[r²SCAN molecular dynamics] boron nitride (BN) [F-43m], primary knock-on boron atom, PKA bonded to 4 N, 184-atom supercell, 0 K, recoil along [0.34 0.92 -1], 49° from the direction to a bonded neighbor, impact parameter 0.6 Å relative to the B atom 2.5 Å ahead: greatest distance of the primary recoil atom from its original site for an initial kinetic energy of 27.1 eV = 3.32 Å, greatest distance of the primary recoil atom from its original site for an initial kinetic energy of 29.7 eV = 3.43 Å, greatest distance of the primary recoil atom from its original site for an initial kinetic energy of 35.7 eV = 3.56 Å, greatest distance of the primary recoil atom from its original site for an initial kinetic energy of 42.8 eV = 3.66 Å, greatest distance of the primary recoil atom from its original site for an initial kinetic energy of 51.4 eV = 3.74 Å, greatest distance of the primary recoil atom from its original site for an initial kinetic energy of 61.6 eV = 3.82 Å
[r²SCAN molecular dynamics] gallium(III) antimonide (GaSb) [F-43m], primary knock-on gallium atom, PKA bonded to 4 Sb, 144-atom supercell, 0 K, recoil along [0.27 -0.77 1], 48° from the direction to a bonded neighbor, impact parameter 1.1 Å relative to the Ga atom 4.2 Å ahead: greatest distance of the primary recoil atom from its original site for an initial kinetic energy of 6.91 eV = 3.77 Å, greatest distance of the primary recoil atom from its original site for an initial kinetic energy of 7.57 eV = 5.47 Å, greatest distance of the primary recoil atom from its original site for an initial kinetic energy of 8.29 eV = 5.52 Å
[r²SCAN molecular dynamics] AlN [P63mc], recoiling Al atom, wurtzite structure, bonded to 4 N, 192-atom cell at 0 K, kicked about 3° off [10-10], 59° from pointing at a bonded neighbour, on a line that passes 0.5 Å from the N atom 3.6 Å ahead: greatest distance of the primary recoil atom from its original site for an initial kinetic energy of 11.9 eV = 1.75 Å, greatest distance of the primary recoil atom from its original site for an initial kinetic energy of 14.3 eV = 1.89 Å, greatest distance of the primary recoil atom from its original site for an initial kinetic energy of 17.2 eV = 2.03 Å, greatest distance of the primary recoil atom from its original site for an initial kinetic energy of 20.6 eV = 2.17 Å, greatest distance of the primary recoil atom from its original site for an initial kinetic energy of 24.8 eV = 2.31 Å, greatest distance of the primary recoil atom from its original site for an initial kinetic energy of 29.7 eV = 2.48 Å
[r²SCAN molecular dynamics] gallium monophosphide (GaP) [F-43m], primary knock-on gallium atom, 144-atom simulation box at 0 K, 4 bonded P neighbours, knock-on along [-1 -0.72 0.65] at 11° to the direction towards one of them, P atom 2.3 Å forward along the recoil axis and 0.5 Å off it: greatest distance of the primary recoil atom from its original site for an initial kinetic energy of 6.91 eV = 1.33 Å, greatest distance of the primary recoil atom from its original site for an initial kinetic energy of 8.29 eV = 1.31 Å, greatest distance of the primary recoil atom from its original site for an initial kinetic energy of 9.95 eV = 1.57 Å, greatest distance of the primary recoil atom from its original site for an initial kinetic energy of 11.9 eV = 2.00 Å, greatest distance of the primary recoil atom from its original site for an initial kinetic energy of 14.3 eV = 2.48 Å, greatest distance of the primary recoil atom from its original site for an initial kinetic energy of 15.7 eV = 2.62 Å
[r²SCAN molecular dynamics] tungsten(IV) sulfide (WS2), primary knock-on tungsten atom, 2H phase, S coordination 6, 150 atoms, 0 K, r2SCAN+rVV10 a and c, Miller-Bravais recoil direction [0.69 0.31 -1 -0.51], 31° from the nearest bond, impact parameter 1.2 Å relative to the S atom 2.1 Å ahead: greatest distance of the primary recoil atom from its original site for an initial kinetic energy of 6.91 eV = 0.90 Å, greatest distance of the primary recoil atom from its original site for an initial kinetic energy of 11.9 eV = 1.77 Å, greatest distance of the primary recoil atom from its original site for an initial kinetic energy of 14.3 eV = 2.16 Å, greatest distance of the primary recoil atom from its original site for an initial kinetic energy of 15.7 eV = 2.52 Å, greatest distance of the primary recoil atom from its original site for an initial kinetic energy of 17.2 eV = 3.27 Å
[r²SCAN molecular dynamics] disilicon dinitride oxide (Si2N2O), primary knock-on silicon atom, sinoite structure with axes ordered c < b < a, struck atom with 3 N and 1 O neighbours, 200-atom supercell at 0 K, kicked along [-0.32 1 -0.84], 36° from pointing at a bonded neighbour, on a path that misses the O atom 3.6 Å ahead by 1.0 Å: greatest distance of the primary recoil atom from its original site for an initial kinetic energy of 11.9 eV = 0.97 Å, greatest distance of the primary recoil atom from its original site for an initial kinetic energy of 17.2 eV = 1.48 Å, greatest distance of the primary recoil atom from its original site for an initial kinetic energy of 20.6 eV = 2.48 Å, greatest distance of the primary recoil atom from its original site for an initial kinetic energy of 24.8 eV = 2.72 Å, greatest distance of the primary recoil atom from its original site for an initial kinetic energy of 27.1 eV = 2.84 Å, greatest distance of the primary recoil atom from its original site for an initial kinetic energy of 29.7 eV = 2.98 Å